Q: What does r²SCAN give for LuInP2O8 [I-4m2]?
A: The crystal density is 5.894 g/cm3, the average nearest-neighbor distance is 1.656 angstrom, the length of lattice vector a is 6.752 angstrom, the lattice parameter c is 5.929 angstrom, the mean separation ⟨d⟩ between lutetium and its 8 closest neighbors is 2.286 angstrom and the mean separation ⟨d⟩ between indium and its 8 closest neighbors is 2.279 angstrom.

Q: What does HSE give for Ga6P3Sb2As [Cm]?
A: The crystal density is 4.907 g/cm3, the average nearest-neighbor distance is 2.425 angstrom, the length of lattice vector a is 15.05 angstrom, the length of lattice vector b is 4.032 angstrom, the lattice parameter c is 9.618 angstrom and the conventional-cell β is 105.9 degrees.

Q: What does r²SCAN give for CdMg5S4Te2 [P3m1]?
A: The crystal density is 3.223 g/cm3, the average nearest-neighbor distance is 2.533 angstrom, the length of lattice vector a is 4.228 angstrom, the lattice parameter c is 20.55 angstrom and the average distance from the Mg site to its 4 nearest neighbors is 2.595 angstrom.

Task: estimate the r²SCAN result for LuSbO4 [Cmmm].
Answer: crystal density 7.753 g/cm3, average nearest-neighbor distance 2.016 angstrom, length of lattice vector a 6.794 angstrom, length of lattice vector b 7.074 angstrom, lattice parameter c 3.215 angstrom and average distance from the Lu site to its 6 nearest neighbors 2.199 angstrom

Task: estimate the HSE result for Na2InGaSe4 [I-42m].
Answer: crystal density 3.945 g/cm3, average nearest-neighbor distance 2.555 angstrom, length of lattice vector a 5.761 angstrom, lattice parameter c 13.86 angstrom and average distance from the Se site to its 4 nearest neighbors 2.683 angstrom

Q: What does r²SCAN give for TaNi6Ga [P4/mmm]?
A: The crystal density is 10.87 g/cm3, the average nearest-neighbor distance is 2.520 angstrom, the length of lattice vector a is 3.598 angstrom, the lattice parameter c is 7.112 angstrom and the average distance from the Ga site to its 12 nearest neighbors is 2.523 angstrom.

Task: estimate the r²SCAN result for Na4Ca4AsP3 [P-43m].
Answer: crystal density 2.220 g/cm3, average nearest-neighbor distance 2.937 angstrom, length of lattice vector a 6.799 angstrom, mean separation ⟨d⟩ between phosphorus and its 8 closest neighbors 2.937 angstrom and mean separation ⟨d⟩ between arsenic and its 8 closest neighbors 2.963 angstrom

Task: estimate the rVV10 result for VS2 [R-3m] (remark: not the ground state; doubtful).
Answer: crystal density 3.552 g/cm3, average nearest-neighbor distance 2.370 angstrom, length of lattice vector a 3.217 angstrom, lattice parameter c 18.01 angstrom and average distance from the V site to its 6 nearest neighbors 2.370 angstrom

Task: estimate the r²SCAN result for TaNi6Sn [P4/mmm].
Answer: crystal density 11.02 g/cm3, average nearest-neighbor distance 2.555 angstrom, length of lattice vector a 3.665 angstrom, lattice parameter c 7.315 angstrom and average distance from the Sn site to its 12 nearest neighbors 2.621 angstrom

Task: estimate the r²SCAN result for MgLaPd2Ge [I-4m2].
Answer: crystal density 7.314 g/cm3, average nearest-neighbor distance 2.728 angstrom, length of lattice vector a 4.262 angstrom, lattice parameter c 11.22 angstrom and average distance from the Ge site to its 8 nearest neighbors 2.800 angstrom

Task: estimate the r²SCAN result for Y2CoAl3 [Cm].
Answer: crystal density 4.449 g/cm3, average nearest-neighbor distance 2.640 angstrom, length of lattice vector a 10.33 angstrom, length of lattice vector b 4.295 angstrom, lattice parameter c 7.090 angstrom and conventional-cell β 131.1 degrees

Task: estimate the r2SCAN+rVV10 result for TaMo2S2Se4 [P3m1].
Answer: crystal density 6.878 g/cm3, average nearest-neighbor distance 2.504 angstrom, length of lattice vector a 3.341 angstrom, lattice parameter c 18.80 angstrom and average distance from the Mo site to its 6 nearest neighbors 2.521 angstrom